methyl-terminated amorphous SiO2 with residual OH (2.8 Si-CH3 and 1.4 OH per nm²), a model of SiOCH, reaction O-H* + Hf(MeCp)2Me(OMe) → O-Hf(MeCp)2Me* + MeOH (Hf(MeCp)2Me(OMe) = methoxo(methyl)bis(methylcyclopentadienyl)hafnium), 1.45 nm² supercell, gas pressure 10 Pa / transition-state theory on optB88-vdW//r²SCAN+rVV10 (remark: r2SCAN+rVV10 missed its lab check on sticking probabilities; one patch of a glass that a learned potential made; the slab may have a lower form) / log10 of the net rate per site in s⁻¹, ignoring competing reactions (150 °C) 4.0 / log10 of the net rate per site in s⁻¹, ignoring competing reactions (250 °C) 2.8 / log10 of the net rate per site in s⁻¹, ignoring competing reactions (350 °C) 1.7 / log10 of the net rate per site in s⁻¹, ignoring competing reactions (450 °C) 0.9
clean W(110) surface, reaction WCl5 → WCl4* + Cl* at a full inhibitor layer of (dimethylamino)trimethylsilane (bound by SiMe3(NMe2) → SiC5H14N* + ½ H2; 2.0 per nm²), 1.48 nm² supercell, gas pressure 10 Pa / transition-state theory on optB88-vdW//r²SCAN+rVV10 (remark: not checked against measurements; from a constrained structure, not a true saddle; other bonds change too; the inhibitors move aside, over an unknown barrier; the product can fall back, so it assumes a further step that takes 1 s; with estimated vibrations) / log10 of the net rate per site in s⁻¹, ignoring competing reactions (250 °C) -0.8 / log10 of the net rate per site in s⁻¹, ignoring competing reactions (400 °C) -0.7 / log10 of the net rate per site in s⁻¹, ignoring competing reactions (550 °C) -0.5
β-Si3N4(0001) with 6.0 OH and 6.0 NH per nm², reaction O-H* + Ru(EtCp)2 → O-Ru(EtCp)* + EtCpH (Ru(EtCp)2 = bis(ethylcyclopentadienyl)ruthenium) at a full inhibitor layer of (dimethylamino)trimethylsilane (bound by SiMe3(NMe2) + H* → SiC3H9* + C2H7N; 2.0 per nm²), 1.50 nm² cell, gas at 10 Pa / transition-state theory on optB88-vdW//r²SCAN+rVV10 (remark: not checked against measurements; an unconfirmed saddle; the slab has a lower form; with estimated vibrations) / log10 of the net rate per site in s⁻¹, ignoring competing reactions (150 °C) -31.0 / log10 of the net rate per site in s⁻¹, ignoring competing reactions (250 °C) -25.3 / log10 of the net rate per site in s⁻¹, ignoring competing reactions (350 °C) -21.4
clean Ru(0001) surface, reaction triazole → C2H2N3* + H* (by N-H scission; triazole = 1,2,4-triazole), 1.01 nm² supercell, gas pressure 10 Pa / transition-state theory on r²SCAN+rVV10 (remark: this method missed its lab check on sticking probabilities; with estimated vibrations) / log10 of the net rate per site in s⁻¹, ignoring competing reactions (150 °C) 4.5 / log10 of the net rate per site in s⁻¹, ignoring competing reactions (250 °C) 4.4 / log10 of the net rate per site in s⁻¹, ignoring competing reactions (350 °C) 4.4 / log10 of the net rate per site in s⁻¹, ignoring competing reactions (450 °C) 4.4